Calculated properties

[r2SCAN+D3(BJ)] BBr₃ (P6₃/m, hexagonal) (remark: without LO-TO splitting): highest-frequency Γ mode without LO–TO splitting = 792 cm-1
[DFT (r2SCAN)] ScTiSnN (P-3m1): formation energy from the elements = -1.29 eV per atom